First-principles data

1. GaBiO$_3$(010) slab in Pnma: band alignment (HSE06, as a correction to r2SCAN+U+rVV10) (remark: about 1.0 eV more on a face of like energy) VBO for holes coming from CdTe (HSE06, most stable face) 0.10 eV, HSE06 min(CBO, VBO) vs. CdTe 0.10 eV